Simulation summary

Task: estimate the MACE-MPA-0 (machine-learned potential) result for SnSc<sub>4</sub>N<sub>2</sub>Se (P-6m2, #187).
Answer: volume 16.4 Å³/atom

Task: estimate the rVV10 result for rhodium bromide (C2/m, #12) (at 1 gigapascals).
Answer: volume 25.6 Å³/atom

Q: What does PET-OMat-S (machine-learned potential) give for InNi<sub>2</sub>Ba<sub>2</sub> (R-3m, #166) (at 4 gigapascals) (remark: without LO-TO splitting)?
A: The top optical phonon is 241 cm-1.

Task: estimate the DFT-PBEsol result for HfZrS2Se2 (C2/m) (on the lattice of HfVS2Se2).
Answer: density of states within about 0.2 eV of the Fermi level 0.086 states/eV per atom

Task: estimate the HISS result for PbGe<sub>4</sub>C (I-4m2, #119) (at 3 gigapascals).
Answer: volume 20.0 Å³/atom

Task: estimate the DFT-HSE06 result for VTa<sub>3</sub>C<sub>4</sub> (Pm-3m, #221).
Answer: bulk modulus 346 GPa

Q: What does MACE-MPA-0 (machine-learned potential) give for GaZn<sub>3</sub>Ti<sub>2</sub> (Pmm2, #25)?
A: The energy of formation is -0.26 eV/atom.

Task: estimate the DFT-PBEsol result for RbNaSe (P4/nmm, #129).
Answer: computed band gap 1.25 eV

Q: What does rev-vdW-DF2 give for AlNiGe (F-43m, #216) (uniaxial [110] strain of +2.4%, laterally clamped)?
A: The density of states within about 0.2 eV of the Fermi level is 0.364 states/eV per atom, the mean Fermi velocity is 8.439 10⁵ m/s, the energy relative to the unstrained cell is 4.823 meV/atom and the uniaxial stress, positive in tension is 4.151 GPa.

Task: estimate the HSE06+D3(BJ) result for Al2Sn4O11 (P-1).
Answer: mean electron mass 0.32 m_e

Q: What does DFT (LDA) give for Bi<sub>2</sub>CdSiN<sub>4</sub> (I-42m, #121) (at 10 gigapascals)?
A: The volume is 14.8 Å³/atom.

Q: What does DFT-r2SCAN give for ordered Cd<sub>0.5</sub>Mg<sub>0.5</sub>S<sub>0.75</sub>Se<sub>0.25</sub> (Pmm2, #25)?
A: The lowest optical phonon at the zone centre (negative if imaginary) is 46.34 cm⁻¹, the mean electronic relative permittivity is 4.692 and the long-wavelength refractive index (mean over directions) is 2.166.